Calculated properties

Task: estimate the r2SCAN meta-GGA result for CsLiWO4 (Cc).
Answer: field gradient Vzz (Cs) 2.20 ×10²¹ V/m², field gradient's asymmetry (Cs) 0.05, quadrupole coupling size (Cs) 0.182 MHz, highest NQR line (Cs) 0.039 MHz, field gradient Vzz (Li) -0.02 ×10²¹ V/m² and field gradient's asymmetry (Li) 0.24

Task: estimate the r2SCAN shifted to the HSE06 gap result for HgTl₂F₄ (Cmmm).
Answer: onset of direct absorption at 1 per μm 3.74 eV, computed onset above band gap 0.84 eV, onset of direct absorption at 10 per μm 4.21 eV, direct absorption at 589 nm 0.00 per μm and efficiency of an ideal solar cell 0.5 μm thick by direct absorption 0.3 %

Q: What does r2SCAN meta-GGA give for Pt₃Pd₂Ti₃ (Immm)?
A: The interband ε2 (0.5 eV) is 31, the interband ε2 (0.75 eV) is 25, the interband ε2 (1 eV) is 26, the interband ε2 (1.25 eV) is 24, the interband ε2 (1.5 eV) is 26 and the interband ε2 (2 eV) is 22.

Task: estimate the r2SCAN+rVV10 result for EuYbI4 (P2/m).
Answer: hole mass (along b) 29 m_e

Q: What does r2SCAN meta-GGA give for PdRhCo₂ (P4/mmm)?
A: The absorption of a small sphere in water (400 to 700 nm) is 12 μm²/μm³ and the absorption of a small sphere in water (700 to 1350 nm) is 3.2 μm²/μm³.

Task: estimate the r2SCAN+U result for Rb2Ni(H2P2O7)2·2H2O (P-1).
Answer: shear modulus 13.0 GPa, Young's modulus 33.1 GPa, Poisson ratio 0.27, density 2.81 g/cm³, hydrostatic bulk modulus 23.0 GPa and universal anisotropy index 2.6

Task: estimate the r2SCAN+rVV10 result for Ga₂PbSe₂S₂ (Cccm).
Answer: mean electron effective mass 0.42 m_e

Q: What does r2SCAN meta-GGA give for Bi₂AlHf₄ (I4/mcm)?
A: The density is 11.9 g/cm³.

Task: estimate the r2SCAN+rVV10 shifted to the HSE06 gap result for AgAsSe₃F₆ (C2/m).
Answer: refractive index at long wavelengths 2.03, electronic permittivity 4.11, refractive index at 589 nm 2.12, birefringence at long wavelengths 0.186, birefringence at 589 nm 0.210 and Abbe number 13

Q: What does r2SCAN+U give for quadruple perovskite Fe₄Cu₃TmO₁₂?
A: The shear modulus is 101 GPa, the Young's modulus is 262 GPa, the Poisson ratio is 0.29, the density is 6.49 g/cm³, the hydrostatic bulk modulus is 213 GPa and the universal anisotropy index is 0.00.

Task: estimate the r2SCAN meta-GGA result for Al₅NbTi₆ (Cmmm).
Answer: resistivity times mean free path along worst axis 26.4 ×10⁻¹⁶ Ω m² and spin polarisation of current 13 %

Task: estimate the r2SCAN meta-GGA result for AlRhHf (Pnma).
Answer: states at the Fermi level per eV per atom of its element (Hf 5d) 0.52, states at the Fermi level per eV per atom of its element (Rh 4d) 0.27 and states at the Fermi level per eV per atom of its element (Al 3p) 0.21

Task: estimate the r2SCAN shifted to the HSE06 gap result for CaO₂H₂ (C2/c).
Answer: refractive index at long wavelengths 1.63, electronic permittivity 2.65, refractive index at 589 nm 1.64, birefringence at long wavelengths 0.011, birefringence at 589 nm 0.011 and Abbe number 60
In the lab, CaO2H2 (hexagonal) shows a refractive index of 1.574 (anisotropic crystal). In the lab, CaO2H2 (portlandite, P-3m1) shows a size of the birefringence of 0.029 (optically negative).

Task: estimate the r2SCAN meta-GGA result for SnRhCa (P6̄2m).
Answer: volume 21.4 Å³/atom

Q: What does r2SCAN meta-GGA give for InEu₂SbO₇ (Imma)?
A: The magnetisation is 0.96 T.

Q: What does r2SCAN shifted to the HSE06 gap give for TlYSe₂O₈ (C2/m)?
A: The onset of direct absorption at 1 per μm is 5.79 eV, the computed onset above band gap is 0.24 eV, the onset of direct absorption at 10 per μm is 6.05 eV, the direct absorption at 589 nm is 0.00 per μm and the efficiency of an ideal solar cell 0.5 μm thick by direct absorption is 0.0 %.